Compound  Case  Method  Remark  Result
amorphous In-Ga-Zn oxide (In:Ga:Zn = 4:1:1)  In atom (bonded to 5 O; 2.72 Å from the defect) at an O vacancy holding two H (charge +2; as one H on metal and a hydroxyl; the missing O was bonded to 3 In and 1 Zn; nearest metals Zn at 1.9 Å, In at 2.1 Å, In at 2.2 Å, In at 2.4 Å and In at 3.6 Å)  DFT (r2SCAN)  such values missed their lab check, which had only other elements; a learned potential made the glass  ¹¹⁵In NMR quadrupolar coupling parameter C_Q 319 MHz; EFG asymmetry parameter η 0.86
a-In–Ga–Zn–O with cation ratio In:Ga:Zn = 2:1:1  In atom (bonded to 5 O at 2.11 to 2.37 Å), defect-free, quenched sample 4  r2SCAN with semicore states  such values missed their lab check, which had only other elements; a learned potential made the glass  ¹¹⁵In NMR quadrupolar coupling parameter C_Q -240 MHz
low-density a-InGaZnO4 (ρ = 5.53 g/cm³)  In atom (bonded to 4 O; to 5 O without the defect; 2.55 Å from the defect) at an O vacancy holding one H (charge +1; as H on metal; the missing O was bonded to 3 In and 1 Ga; nearest metals Ga at 1.9 Å, In at 2.3 Å, In at 2.4 Å, In at 2.5 Å and In at 3.0 Å)  DFT (r2SCAN)  such values missed their lab check, which had only other elements; a learned potential made the glass  ¹¹⁵In NMR quadrupolar coupling parameter C_Q -260 MHz; EFG asymmetry parameter η 0.52
a-In2O3  In atom (neighbours O at 2.03, 2.10, 2.16, 2.20 and 2.25 Å; nearest metal In at 3.32 Å; 2.56 Å from the defect) at interstitial H (charge +1; as a hydroxyl; nearest metals In at 2.6 Å, In at 2.7 Å, In at 2.8 Å, In at 2.9 Å and In at 3.1 Å)  LAK on r2SCAN geometries  such values missed their lab check, which had only other elements; a learned potential made the glass  ¹¹⁵In NMR quadrupolar coupling parameter C_Q -207 MHz; EFG asymmetry parameter η 0.79
amorphous In-Zn-O with In:Zn = 2:1  In atom (bonded to 6 O at 2.16 to 2.37 Å), defect-free, quenched sample 1  LAK on r2SCAN geometries  such values missed their lab check, which had only other elements; a learned potential made the glass  ¹¹⁵In NMR quadrupolar coupling parameter C_Q 192 MHz
a-In–Ga–Zn–O with cation ratio In:Ga:Zn = 4:2:3  In atom (bonded to 5 O; 3.49 Å from the defect) at an O vacancy holding one H (charge +1; as H on metal; the missing O was bonded to 3 In and 1 Zn; nearest metals In at 2.1 Å, In at 2.3 Å, Zn at 2.4 Å, In at 2.7 Å and Zn at 3.1 Å)  LAK on r2SCAN geometries  such values missed their lab check, which had only other elements; a learned potential made the glass  ¹¹⁵In NMR quadrupolar coupling parameter C_Q 135 MHz
amorphous In-Ga-Zn oxide (In:Ga:Zn = 2:1:2)  In atom (bonded to 6 O; to 5 O without the defect; 2.71 Å from the defect) at interstitial H (charge -1; as a hydroxyl; nearest metals Zn at 2.6 Å, In at 2.7 Å, In at 2.7 Å, In at 2.8 Å and Zn at 3.0 Å)  DFT (r2SCAN)  such values missed their lab check, which had only other elements; a learned potential made the glass; metals trap two of the electrons, and in HSE06 such forms are almost never as stable as charge +1; includes a lasting rearrangement of the glass  ¹¹⁵In NMR quadrupolar coupling parameter C_Q -140 MHz; EFG asymmetry parameter η 0.32
amorphous In-Zn-O with In:Zn = 1:1  In atom (bonded to 6 O; 2.96 Å from the defect) at interstitial H (charge -1; as a hydroxyl; nearest metals Zn at 2.7 Å, In at 2.7 Å, In at 2.8 Å, Zn at 2.8 Å and In at 3.0 Å)  DFT (r2SCAN)  such values missed their lab check, which had only other elements; a learned potential made the glass; it may ionize in a larger cell; metals trap two of the electrons, and in HSE06 such forms are almost never as stable as charge +1; includes a lasting rearrangement of the glass  ¹¹⁵In NMR quadrupolar coupling parameter C_Q -261 MHz; EFG asymmetry parameter η 0.52
a-In–Ga–Zn–O with cation ratio In:Ga:Zn = 1:3:2  In atom (bonded to 5 O; 3.90 Å from the defect) at interstitial H (charge -1; as H on metal; nearest metals In at 1.7 Å, Zn at 1.9 Å, Ga at 2.3 Å, Ga at 2.9 Å and In at 3.3 Å)  LAK on r2SCAN geometries  such values missed their lab check, which had only other elements; a learned potential made the glass; usually not the lowest form at this charge; the sign means little, as η is near 1  ¹¹⁵In NMR quadrupolar coupling parameter C_Q -195 MHz
a-In–Ga–Zn–O with cation ratio In:Ga:Zn = 2:1:3  In atom (bonded to 6 O at 2.12 to 2.30 Å), defect-free, quenched sample 1  r2SCAN with semicore states  such values missed their lab check, which had only other elements; a learned potential made the glass  ¹¹⁵In NMR quadrupolar coupling parameter C_Q 128 MHz
a-In–Ga–Zn–O with cation ratio In:Ga:Zn = 10:1:1  In atom (bonded to 6 O at 2.15 to 2.26 Å), defect-free, quenched sample 3  LAK on r2SCAN geometries  such values missed their lab check, which had only other elements; a learned potential made the glass  ¹¹⁵In NMR quadrupolar coupling parameter C_Q -131 MHz
amorphous In-Ga oxide (In:Ga = 1:1)  In atom (bonded to 5 O; 3.83 Å from the defect) at an O vacancy holding one H (charge +1; as H on metal; the missing O was bonded to 1 In and 2 Ga; nearest metals Ga at 1.7 Å, In at 2.2 Å, Ga at 2.8 Å, In at 3.4 Å and Ga at 3.6 Å)  HSE06 on r2SCAN geometries  such values missed their lab check, which had only other elements; a learned potential made the glass; includes a lasting rearrangement of the glass  ¹¹⁵In NMR quadrupolar coupling parameter C_Q -320 MHz
a-In–Ga–Zn–O with cation ratio In:Ga:Zn = 5:1:3  In atom (bonded to 6 O at 2.11 to 2.35 Å), defect-free, quenched sample 2  r2SCAN with semicore states  such values missed their lab check, which had only other elements; a learned potential made the glass; the sign means little, as η is near 1  ¹¹⁵In NMR quadrupolar coupling parameter C_Q 140 MHz
a-In–Ga–Zn–O with cation ratio In:Ga:Zn = 3:1:2  In atom (bonded to 5 O; 2.60 Å from the defect) at interstitial H (charge +1; as a hydroxyl; nearest metals Zn at 2.2 Å, Ga at 2.5 Å, In at 2.6 Å, In at 2.9 Å and In at 2.9 Å)  DFT (r2SCAN)  such values missed their lab check, which had only other elements; a learned potential made the glass; the sign means little, as η is near 1  ¹¹⁵In NMR quadrupolar coupling parameter C_Q -169 MHz; EFG asymmetry parameter η 0.99
amorphous In-Zn-O with In:Zn = 1:3  In atom (bonded to 6 O; 3.92 Å from the defect) at an O vacancy (charge +2; the missing O was bonded to 1 In and 3 Zn; nearest metals Zn at 2.0 Å, Zn at 2.3 Å, In at 2.6 Å, Zn at 2.7 Å and Zn at 3.3 Å)  HSE06 on r2SCAN geometries  such values missed their lab check, which had only other elements; a learned potential made the glass  ¹¹⁵In NMR quadrupolar coupling parameter C_Q -130 MHz